Computed values

pristine AlN(101̄0), ordered monolayer of the thiol C6H6S (R-SH → RS* + H*, R = phenyl, H* on a surface anion), Γ = 4.32 molecules nm⁻², 2/cell
functional: r2SCAN+rVV10 on rev-vdW-DF2 geometries
remark: not checked against measurements
SAM formation energy per molecule vs the unfunctionalized surface and gas-phase precursor (negative if exothermic): -3.39 eV